Computed values

r2SCAN ΔSCF on r2SCAN+rVV10 geometries run on amorphous HfO2 with 6.7 OH per nm², surface Hf atom (bonded to 6 O, and to N of the adsorbate; 3.3 Å below the adsorbate-free surface's top heavy atom) beside intact adsorbed N2H4, coverage 0.84 per nm² (remark: its lab check passed, but had no case like this; one small patch, and a learned potential made the glass; its calibration, in a metal, may not carry over; less sure for a transition metal in a compound) finished: EB(Hf 4f7/2) (adsorbate-free surface E_vac = 0, calibrated to one experimental line) = 20.80 eV
r2SCAN ΔSCF on r2SCAN+rVV10 geometries run on (101) face of alpha-cristobalite SiO2 carrying 4.9 hydroxyls per square nanometre as single silanols, Hf atom (in Cl2Hf; bonded to 2 Cl, and to 2 O of the surface) of the adsorbed product of the step O-H* + O-HfCl3* → (O)2HfCl2* + HCl (earlier: HfCl4 binds at O-H and loses Cl as HCl), at a coverage of 0.61/nm² (remark: its lab check passed, but had no case like this; its calibration, in a metal, may not carry over; the product may have lower forms; less sure for a transition metal in a compound) finished: EB(Hf 4f7/2) (adsorbate-free surface E_vac = 0, calibrated to one experimental line) = 23.29 eV